InN, Sn substituting for In (Sn_In), charge +1 / GGA-PBEsol (remark: the host's gap nearly or wholly closes in this functional) / Sn–N stretching force constant for the 4 nearest N neighbors: 9.1 eV/Å²